Simulation summary

Compound & System & Theory & Remark & Result \\
\hline
CH$_{2}$C(O)CHNC* fragmentation step giving CH$_{2}$C(CH)O* + CN* on an Cu(111) slab & - & rev-vdW-DF2 & this method missed its lab check & intrinsic activation energy of the surface step, from the adsorbed reactant 1.29 eV \\
dissociation of adsorbed CH$_{3}$CO into adsorbed CH$_{2}$CO and H on Mo(110) & - & rev-vdW-DF2 & this method missed its lab check & intrinsic activation energy of the surface step, from the adsorbed reactant 0.42 eV \\
elementary step CH$_{2}$NH* + * → CH$_{2}$N* + H* on Al$_{3}$Ta(110) with Al termination & - & optB88-vdW//rev-vdW-DF2 & the same calculation in rev-vdW-DF2 missed its lab check & intrinsic activation energy of the surface step, from the adsorbed reactant 1.30 eV; transition-state energy relative to the gas-phase reactant -0.28 eV \\
reaction cyclo[C(CH3)N(CH3)SiHN(CH3)]* → SiHN(C(CH3)(NCH3))(CH3)* on Ir(111) & - & optB88-vdW//rev-vdW-DF2 & the same calculation in rev-vdW-DF2 missed its lab check & intrinsic activation energy of the surface step, from the adsorbed reactant 0.86 eV \\
reaction Ni(CH2CHCH2)(Cp)* → Ni(CH2CHCH2)* + (Cp)* on Ni/Si-terminated NiSi(111) precovered with 2.6 Si per nm² & surface cell area 1.16 nm² & rev-vdW-DF2 & this method missed its lab check on clean surfaces' barriers; DFT didn't follow the whole path & intrinsic activation energy of the surface step, from the adsorbed reactant 0.75 eV; transition-state energy relative to the gas-phase reactant -0.95 eV \\
elementary step SiBr$_{2}$* + * → SiBr* + Br* on tetragonal MoSi$_{2}$(112) with Si termination & - & optB88-vdW//rev-vdW-DF2 & the same calculation in rev-vdW-DF2 missed its lab check & intrinsic activation energy of the surface step, from the adsorbed reactant 0.18 eV; transition-state energy relative to the gas-phase reactant -2.01 eV \\
O$_{2}$(ads) → 2 O(ads) on acac-covered Rh(111) (1.9 ligands nm⁻²) & 1.57 nm² cell, acac: acetylacetonate & optB88-vdW//rev-vdW-DF2 & the same calculation in rev-vdW-DF2 missed its lab check on clean surfaces' barriers & intrinsic activation energy of the surface step, from the adsorbed reactant 0.07 eV; reverse barrier referenced to the products adsorbed separately 2.56 eV \\
reaction ZrI3* → ZrI2* + I* on Si-terminated ZrSi2(021) (axes c < a < b) & - & rev-vdW-DF2 & this method missed its lab check & intrinsic activation energy of the surface step, from the adsorbed reactant 0.43 eV \\
the reaction SiI2OH* → SiI2* + OH* on Si-terminated Mo3Si(110) & - & RPBE//rev-vdW-DF2 & - & intrinsic activation energy of the surface step, from the adsorbed reactant 0.89 eV \\
elementary step Ta(NH$_{2}$)Br$_{2}$* → Ta(NH$_{2}$)Br* + Br* on the N-terminated (10$\bar{1}$1) surface of ε-phase TaN & - & RPBE//rev-vdW-DF2 & - & intrinsic activation energy of the surface step, from the adsorbed reactant 0.01 eV \\
surface reaction CHC_ads → CH_ads + C$_{ads}$ over Ru(10$\bar{1}$1) & - & RPBE//rev-vdW-DF2 & - & intrinsic activation energy of the surface step, from the adsorbed reactant 0.55 eV \\
decomposition of chemisorbed or physisorbed AlI$_{3}$ to surface-bound AlI$_{2}$ and I on Al/Ir-terminated IrAl(110) & - & optB88-vdW//rev-vdW-DF2 & the same calculation in rev-vdW-DF2 missed its lab check; it probably has a faster way to split & intrinsic activation energy of the surface step, from the adsorbed reactant 0.05 eV; transition-state energy relative to the gas-phase reactant -3.14 eV \\
cyclo[CH(SiCl)CHCHCHCH]* -> (Cp)* + SiCl* on Si-terminated NbSi$_{2}$(10$\bar{1}$2) & - & rev-vdW-DF2 & this method missed its lab check; the barrier may be too low, as DFT didn't follow the whole path & intrinsic activation energy of the surface step, from the adsorbed reactant 0.52 eV \\
CCCCC(ads) → CCCC(ads) + C(ads) on Si-terminated TaSi$_{2}$(10$\bar{1}$2) & - & r2SCAN+rVV10//rev-vdW-DF2 & the same calculation in rev-vdW-DF2 missed its lab check; the surface itself rearranges & intrinsic activation energy of the surface step, from the adsorbed reactant 1.32 eV \\
reaction Ni(EtCp)* → Ni* + (EtCp)* on Ni-terminated δ-Ni2Si(100) (axes b < a < c) & - & rev-vdW-DF2 & this method missed its lab check & intrinsic activation energy of the surface step, from the adsorbed reactant 0.77 eV \\
the reaction Ti(NH2)Br4* → Ti(NH2)Br3* + Br* on N/Ti-terminated TiN(100) & - & rev-vdW-DF2 & this method missed its lab check & intrinsic activation energy of the surface step, from the adsorbed reactant 0.49 eV \\